Calculated properties

Compound & Symmetry & experiment & Method & Theoretical ACBN0 band gap [eV] \\
\hline
orthorhombic copper zinc silicon selenide & Pmn2$_{1}$, No. 31 & band gap = 2.2 eV (wurtz-stannite, 300 K, indirect) & PBEsol with ACBN0's U's & 1.19 \\